{"compound": "HfTiSi4", "space_group": "C2/m", "system": "(001) surface, 21.7 Å film", "method": "r2SCAN", "remark": "doubtful: it includes the strain energy of another functional's geometry", "surface energy [J/m^2]": 1.58}
{"compound": "Pt2Si", "space_group": "I4/mmm", "system": "(100) surface, 5.9 Å film", "method": "PET-OMat-S (machine-learned potential)", "surface energy [J/m^2]": 1.46}
{"compound": "Pd2Au3Ag", "space_group": "C2/m", "system": "(100) surface, 6.9 Å film", "method": "LDA", "remark": "doubtful: it includes the strain energy of another functional's geometry", "surface energy [J/m^2]": 1.59}
{"compound": "orthorhombic ordered InTe0.5S0.5", "space_group": "Pmn21, #31", "system": "(100) surface plane, 4.2 Å film", "method": "r2SCAN+rVV10", "remark": "doubtful: it includes the strain energy of another functional's geometry", "surface energy [J/m^2]": 0.22}
{"compound": "monoclinic Mn1 Si4 Ta1", "space_group": "C2/m, #12", "system": "(100) surface plane, 11.7 Å film", "method": "PBEsol", "remark": "doubtful: it includes the strain energy of another functional's geometry", "surface energy [J/m^2]": 1.81}
{"compound": "t-HfO2", "system": "(100) surface plane, 5.3 Å film", "method": "PET-OMat-S (machine-learned potential)", "surface energy [J/m^2]": 1.76}
{"compound": "zincblende HgS", "system": "(110) surface plane, 18.7 Å film", "method": "PBE", "surface energy [J/m^2]": 0.18}
{"compound": "trigonal Al1 Ga1 In1 P3", "space_group": "P3m1, #156", "system": "(11-20) surface plane, 7.9 Å film", "method": "WC", "remark": "doubtful: it includes the strain energy of another functional's geometry", "surface energy [J/m^2]": 0.81}
{"compound": "orthorhombic Co1 Ni1 Si1", "space_group": "Pmn21, #31", "system": "(100) surface plane, 7.4 Å film", "method": "r2SCAN", "remark": "doubtful: it includes the strain energy of another functional's geometry", "surface energy [J/m^2]": 2.54}
{"compound": "Ta3CN2", "space_group": "Amm2", "system": "(010) surface, 9.2 Å film", "method": "PET-OMAD-S (machine-learned potential)", "surface energy [J/m^2]": 3.21}
{"compound": "cubic S", "space_group": "Pm-3m, #221", "system": "(001) surface plane, 15.2 Å film", "method": "PBEsol", "remark": "doubtful: the cells may differ in a second way, such as a distortion that only some of them made, so their differences needn't come from the stated change", "surface energy [J/m^2]": 0.15}
{"compound": "ReTe2", "space_group": "Pa-3", "system": "(110) surface, 9.2 Å film", "method": "optB86b-vdW", "remark": "doubtful: it includes the strain energy of another functional's geometry", "surface energy [J/m^2]": 0.98}
{"compound": "monoclinic ordered In2S2.5Se0.5", "space_group": "C2, #5", "system": "(100) surface plane, 4.9 Å film", "method": "SevenNet-l3i5 (machine-learned potential)", "surface energy [J/m^2]": 0.30}
{"compound": "orthorhombic Ca1 Hf1 Pt2", "space_group": "Amm2, #38", "system": "(010) surface plane, 6.8 Å film", "method": "LDA", "surface energy [J/m^2]": 1.47}
{"compound": "RuNiSi2", "space_group": "P21", "system": "(001) surface, 9.1 Å film", "method": "MACE-MPA-0 (machine-learned potential)", "surface energy [J/m^2]": 1.61}
{"compound": "B20 CrSi", "system": "(001) surface plane, 9.1 Å film", "method": "PET-OMat-S (machine-learned potential)", "surface energy [J/m^2]": 2.16}
{"compound": "rhombohedral Mg2 O8 Pt3", "space_group": "R-3m, #166", "system": "(0001) surface plane, 4.8 Å film", "method": "PBE", "remark": "doubtful: it includes the strain energy of another functional's geometry", "surface energy [J/m^2]": 0.99}
{"compound": "hexagonal Ba1 Na1 P1", "space_group": "P-62m, #189", "system": "(10-10) surface plane, 6.8 Å film", "method": "PW91", "surface energy [J/m^2]": 0.68}
{"compound": "trigonal ordered In0.5Ga0.5P", "space_group": "P3m1, #156", "system": "(11-20) surface plane, 8.1 Å film", "method": "AM05", "remark": "doubtful: it includes the strain energy of another functional's geometry", "surface energy [J/m^2]": 0.57}
{"compound": "trigonal ordered Hg0.5Zn0.5S0.5Se0.5", "space_group": "P3m1, #156", "system": "(11-20) surface plane, 10.1 Å film", "method": "RPBE", "remark": "doubtful: it includes the strain energy of another functional's geometry", "surface energy [J/m^2]": -0.03}
{"compound": "face-centered cubic Rh", "system": "(110) surface plane, 6.7 Å film", "method": "SevenNet-0 (machine-learned potential)", "surface energy [J/m^2]": 1.97}
{"compound": "monoclinic Ag2 La1 Na1 Zn2", "space_group": "Cm, #8", "system": "(010) surface plane, 4.7 Å film", "method": "PET-OMAD-S (machine-learned potential)", "surface energy [J/m^2]": 0.82}
{"compound": "cubic Re1 S1 Te1", "space_group": "F-43m, #216", "system": "(001) surface plane, 15.1 Å film", "method": "PET-OMat-S (machine-learned potential)", "surface energy [J/m^2]": 0.56}
{"compound": "rhombohedral ordered Hg0.8Zn0.2Se", "space_group": "R3m, #160", "system": "(11-20) surface plane, 8.7 Å film", "method": "PBE", "surface energy [J/m^2]": 0.11}
{"compound": "orthorhombic ordered InP0.4As0.4Sb0.2", "space_group": "Imm2, #44", "system": "(100) surface plane, 6.6 Å film", "method": "PBE", "surface energy [J/m^2]": 0.49}
{"compound": "orthorhombic ordered Zr0.5Ti0.5Si", "space_group": "Pmc21, #26", "system": "(010) surface plane, 5.2 Å film", "method": "PBEsol", "remark": "doubtful: it includes the strain energy of another functional's geometry", "surface energy [J/m^2]": 2.59}
{"compound": "tetragonal Ca4 O1 P1 Sb1", "space_group": "I4mm, #107", "system": "(100) surface plane, 9.1 Å film", "method": "MACE-MPA-0 (machine-learned potential)", "surface energy [J/m^2]": 0.73}
{"compound": "merenskyite (PdTe2)", "system": "(10-10) surface plane, 17.6 Å film", "method": "PBEsol", "remark": "doubtful: it includes the strain energy of another functional's geometry", "surface energy [J/m^2]": 0.64}
{"compound": "SnGeN2", "space_group": "Ima2", "system": "(010) surface, 7.7 Å film", "method": "r2SCAN", "surface energy [J/m^2]": 1.15}
{"compound": "monoclinic ordered Ga0.4Al0.6As0.6Sb0.4", "space_group": "Cm, #8", "system": "(010) surface plane, 4.2 Å film", "method": "PET-OMAD-S (machine-learned potential)", "surface energy [J/m^2]": 0.55}
{"compound": "hexagonal N3 Ta1 W2", "space_group": "P-6m2, #187", "system": "(11-20) surface plane, 5.8 Å film", "method": "r2SCAN+SOC", "remark": "doubtful: it includes the strain energy of another functional's geometry", "surface energy [J/m^2]": 2.16}
{"compound": "orthorhombic ordered Zr0.5Ti0.5Si2", "space_group": "F222, #22", "system": "(110) surface plane, 4.3 Å film", "method": "PET-OMAD-S (machine-learned potential)", "remark": "doubtful: the cells may differ in a second way, such as a distortion that only some of them made, so their differences needn't come from the stated change", "surface energy [J/m^2]": 1.99}